Calculations on Li3NiO2 (P42/mnm) with N12-SX yield a maximum spin magnetic moment on a single atom of 0.892 μ_B.
Calculations on TlInCdGeSe4 (I222) with DFT (r2SCAN) yield a V/N of 27.6 A^3/atom.
With PET-OMat-S (machine-learned potential), we obtain for Fe3CuSi4 (R3) a polycrystalline shear modulus in the Voigt-Reuss-Hill approximation of 104.4 GPa, a VRH-averaged elastic modulus E of 266.4 GPa, a stiffness matrix element C11 of 354.6 GPa, a stiffness matrix element C12 of 123.6 GPa, a stiffness matrix element C13 of 113.2 GPa and a stiffness matrix element C33 of 370.3 GPa.
Calculations on Sn6H12N3OP (R3m) with rVV10 (remark: without LO-TO splitting) yield a maximum zone-center phonon frequency (no LO-TO splitting) of 1873 cm⁻¹.
With hybrid DFT (HSE06), we obtain for rhombohedral BiAlO3 (R3c) (+1% biaxial strain in the (11-20) plane) a calculated bandgap energy of 4.23 eV.
With DFT (PBEsol), we obtain for BaLaCuS2Se (Cmcm) a formation enthalpy of -1.71 eV per atom.
Calculations on dimorphite (As4S3) ((001)-plane biaxial strain: +1%, cell clamped out of plane) with mBEEF yield a harmonic mean of the directional hole effective masses of 2.136 mₑ.
With DFT (PBEsol), we obtain for Mg4RuAg3 (P4/mmm) a calculated bandgap energy of 0.00 eV.
Calculations on Pb7Sn2 (P-31m) with DFT (r2SCAN) yield a calculated bandgap energy of 0.00 eV.
Calculations on Au4MnTe4 (I-42m) with SCAN yield a magnetic moment of 0.45 μ_B/atom.
With DFT (r2SCAN), we obtain for FeCuGa2 (P4/mmm) (ε_[001] = +2.4%, uniaxial) (remark: doubtful: it relaxed to a cell whose proportions differ from the given one's by over 8%) a magnetic moment of 0.62 μ_B/atom.
Calculations on Sr2Ta3O8 (C2/m) with DFT-LDA (remark: doubtful: it includes the strain energy of another functional's geometry) yield a formation enthalpy of -3.16 eV per atom.
Calculations on In2AlN2As (Cm) with PET-MAD-S 1.6 (machine-learned potential) yield a formation enthalpy of -0.39 eV per atom.
Calculations on CsNa2Bi (Fm-3m) with PBEsol+D3 yield a V/N of 32.7 A^3/atom.
Calculations on MnRu5Sn6 (C2/m) with r²SCAN+rVV10 yield a density of electronic states g(E) within roughly 0.4 eV on either side of the Fermi level of 0.619 states/eV per atom, a spin polarization P close to the Fermi level of -20.44 % and a maximum spin magnetic moment on a single atom of 3.743 μ_B.
Calculations on PbHSeBr (P63mc) with RPA@r²SCAN yield a formation enthalpy of -0.51 eV per atom.
With PET-OMat-S (machine-learned potential), we obtain for Hf8V3CrIr4 (Pm-3m) a formation enthalpy of -0.47 eV per atom.
Calculations on Cs2In2Bi2S (I4/mmm) with DFT (PBEsol) yield a density of electronic states g(E) within roughly 0.2 eV on either side of the Fermi level of 0.428 states/eV per atom.
Calculations on YInRu2O7 (Imma) with HISS (remark: not the ground state) yield a maximum spin magnetic moment on a single atom of 1.440 μ_B.
Calculations on α-CO (P213) with BEEF-vdW yield a V/N of 22.7 A^3/atom.
Calculations on LiTiPb2O6 (R3) with SevenNet-0 (machine-learned potential) (remark: without LO-TO splitting) yield a maximum zone-center phonon frequency (no LO-TO splitting) of 603 cm⁻¹.
Calculations on VPd6In (P4/mmm) with PBEsol+DMFT yield a highest long-lived on-site d-electron moment in the paramagnetic (PM) phase of 1.160 μ_B, a largest instantaneous d-shell moment m_inst of 2.197 μ_B and a quasiparticle mass enhancement of 1.949.
Calculations on OsRhPtNi (Pmmm) (under biaxial strain of +3.6% in the (010) plane) with DFT (PBEsol) yield a density of electronic states g(E) within roughly 0.2 eV on either side of the Fermi level of 1.630 states/eV per atom, an average Fermi velocity of 2.708 10⁵ m/s, an energy relative to the unstrained structure of 45.06 meV per atom and a mean in-plane stress (negative in compression) of 13.84 GPa.
Calculations on Ni3PtCu3 (R3m) with DFT (PBEsol) yield a crystal density of 11.43 g/cc, a mean nearest-neighbour (NN) spacing of 2.487 Å, a length of lattice vector a of 2.566 Å, a lattice constant c of 42.95 Å and a Ni-site bond length averaged over the 12 nearest neighbours of 2.533 Å.
With PET-OMat-S (machine-learned potential), we obtain for Ti2Ni3 (Cmcm) a formation enthalpy of -0.43 eV per atom.
Calculations on Cs2SI2Br4 (I4/mmm) with hybrid DFT (HSE06) yield a calculated bandgap energy of 1.99 eV.
With DFT (PBEsol), we obtain for FePd4Zn (P4/mmm) (remark: not the ground state) a magnetic moment of 0.00 μ_B/atom.
Calculations on CuC4P3 (Ima2) with r²SCAN+D3(BJ) yield a V/N of 17.7 A^3/atom.
Calculations on TiPt2Al4 (R-3m) with SevenNet-l3i5 (machine-learned potential) (remark: without LO-TO splitting) yield a maximum zone-center phonon frequency (no LO-TO splitting) of 371 cm⁻¹.
Calculations on TaS2 (Fmm2) (Cmm2 symmetry before relaxation) with HSE06+D3(BJ) yield a density of electronic states g(E) within roughly 0.4 eV on either side of the Fermi level of 0.515 states/eV per atom and an energy per atom referenced to the Fmm2 structure of -2.34 meV per atom.
Calculations on C5H5BO4 (P21/c) (under biaxial strain of -2.4% in the (001) plane) with rVV10 yield a calculated smallest valence-to-conduction band gap at the same k-point of 2.374 eV.
With DFT (PBEsol), we obtain for FeMnAl2 (P4/mmm) a longitudinal sound speed in the polycrystalline material of 7.332 km/s, a polycrystalline transverse sound velocity of 4.284 km/s and a ΘD (elastic) of 617.3 K.